Calculations on Zn3InGaO6 (R3m) with HSE06 yield a computed E_g (direct) of 2.80 eV and a computed E_g (with SOC) of 2.78 eV. As measured, Zn3InGaO6 (amorphous) has an optical gap of 2.95 eV (298 K, nominal target composition, film Zn content differs, Tauc plot). Calculations on Cu2CoSnSe4 (I-42m) with HSE06 yield a computed E_g (direct) of 1.07 eV and a computed E_g (with SOC) of 1.02 eV. Calculations on Cs6Ni5F16 (Cmce) with HSE06 yield a computed E_g (direct) of 6.21 eV. With HSE06, we obtain for Pr2GeI2 (P-3m1) (remark: 4f levels left out) a computed E_g (direct) of 0.68 eV. Calculations on TlYSe2 (P63/mmc) with HSE06 yield a computed E_g (direct) of 2.84 eV, a computed E_g (with SOC) of 1.53 eV and a computed min. direct gap (incl. SOC) of 2.66 eV. Calculations on Hf2Pd2InBi (I-42d) with r²SCAN yield a computed E_g (direct) of 0.38 eV and a computed E_g (with SOC) of 0.38 eV. With HSE06, we obtain for RbNa2AcCl6 (R3) a computed E_g (direct) of 6.53 eV, a computed E_g (with SOC) of 6.47 eV and a computed min. direct gap (incl. SOC) of 6.47 eV. Calculations on MgHgI2 (R-3m) with HSE06 yield a computed E_g (direct) of 3.46 eV, a computed E_g (with SOC) of 3.06 eV and a computed min. direct gap (incl. SOC) of 3.40 eV. With HSE06, we obtain for LiTlPbCl4 (P21/m) a computed E_g (direct) of 4.56 eV, a computed E_g (with SOC) of 3.94 eV and a computed min. direct gap (incl. SOC) of 3.98 eV. Calculations on Ca3Pu2MoN6 (C2/m) with HSE06 yield a computed E_g (direct) of 1.09 eV. With HSE06, we obtain for Sr3Si2P4 (C2/c) a computed E_g (direct) of 1.78 eV and a computed E_g (with SOC) of 1.56 eV. With r2SCAN+rVV10, we obtain for C15H11NO4 (P-1) a computed E_g (direct) of 2.89 eV. Calculations on Cd2GeSiAs4 (I-4) with HSE06 yield a computed E_g (direct) of 1.01 eV and a computed E_g (with SOC) of 0.97 eV. With HSE06, we obtain for CoSb2O3Br2 (P-1) a computed E_g (direct) of 3.51 eV and a computed E_g (with SOC) of 3.44 eV. With HSE06, we obtain for BaNi3V2O8(OH)2 (R-3m) a computed E_g (direct) of 3.85 eV. With HSE06, we obtain for Y7C2NI12 (P-1) a computed E_g (direct) of 1.70 eV, a computed E_g (with SOC) of 1.67 eV and a computed min. direct gap (incl. SOC) of 1.69 eV. With HSE06, we obtain for CuAsO4 (C2/m) a computed E_g (direct) of 2.57 eV and a computed E_g (with SOC) of 2.15 eV. Calculations on Gd2Mo2O7 (I41/a) with HSE06 yield a computed E_g (direct) of 1.40 eV. Calculations on Ba2CoN2 (C2/m) with HSE06 yield a computed E_g (direct) of 1.28 eV. Calculations on Li3AgNp2S6 (C2/m) with HSE06 yield a computed E_g (direct) of 1.40 eV. Calculations on Ti3GeO8 (C222) with GW (G0W0@r2SCAN) yield a computed E_g (direct) of 4.21 eV, a quasiparticle weight at the valence band maximum of 0.73, a quasiparticle weight at the conduction band minimum of 0.74, a computed E_g (with SOC) of 4.19 eV and a computed min. direct gap (incl. SOC) of 4.21 eV. Calculations on K2MgB4N4H20 (I41/a) with HSE06 yield a computed E_g (direct) of 6.40 eV and a computed E_g (with SOC) of 6.32 eV. Calculations on Ac2NBr3 (Ibam) with HSE06 yield a computed E_g (direct) of 4.22 eV, a computed E_g (with SOC) of 4.16 eV and a computed min. direct gap (incl. SOC) of 4.16 eV. With HSE06, we obtain for NaNiNpS3 (Cmcm) a computed E_g (direct) of 1.48 eV. With HSE06, we obtain for CsGdO2 (P63/mmc) a computed E_g (direct) of 4.20 eV. With r²SCAN, we obtain for SrPt2S4 (P21/m) a computed E_g (direct) of 1.54 eV and a computed E_g (with SOC) of 1.34 eV. Calculations on Sr3LuIrO6 (R-3c) with HSE06 yield a computed E_g (direct) of 3.76 eV, a computed E_g (with SOC) of 3.65 eV and a computed min. direct gap (incl. SOC) of 3.66 eV. With HSE06, we obtain for BaHgBr6 (P2/m) a computed E_g (direct) of 2.74 eV, a computed E_g (with SOC) of 2.43 eV and a computed min. direct gap (incl. SOC) of 2.70 eV. With HSE06, we obtain for Mn2HfTiO6 (R3) a computed E_g (direct) of 3.67 eV and a computed E_g (with SOC) of 3.57 eV. With HSE06, we obtain for CsK2Tl3F6 (C2/m) a computed E_g (direct) of 4.33 eV, a computed E_g (with SOC) of 4.16 eV and a computed min. direct gap (incl. SOC) of 4.16 eV. With HSE06, we obtain for TbBiNi2O6 (R3) (remark: 4f levels left out) a computed E_g (direct) of 2.32 eV and a computed E_g (with SOC) of 2.16 eV. With r2SCAN+rVV10, we obtain for Ba4Co2S4I5 (I4/m) a computed E_g (direct) of 0.52 eV and a computed E_g (with SOC) of 0.39 eV.